We ran r2SCAN+rVV10 on a Sb atom occupying a Se lattice site (Sb_Se) in monoclinic Ge₃SSeTe (Cm) (1 in 4) (remark: doubtful: it includes the strain energy of another functional's geometry) and found that its substitution energy is 1.06 eV.
We ran PBE on orthorhombic ordered Zr₀.₅Ti₀.₅Si₂ (Amm2) and found that its a-axis length is 3.630 Å, its lattice constant b is 3.625 Å and its c-axis length is 14.23 Å.
When trigonal MgCdHgSe₃ (P3m1) is calculated with r2SCAN, the a-axis length is 4.313 Å and the c-axis length is 10.51 Å.
When neutral antisite Ge on the Se sublattice (Ge_Se) (site 1 of 3) in hexagonal La₃CuGeSe₇ (P6₃) (24-atom cell, from the pure elements) is calculated with PBE+D3(BJ) (remark: doubtful: it includes the strain energy of another functional's geometry), the E_f is 3.01 eV.